Simulation summary

compound & method & remark & reaction threshold energy from thermochemistry at 0 K [eV] \\
\hline
gas-phase dissociative ionization e⁻ + SnMe2(CF3) → SnMe(CF3)⁺ + CH3 + 2 e⁻ & B2GP-PLYP-D3(BJ)//ωB97X-D3(BJ) & not checked against measurements & 10.09 \\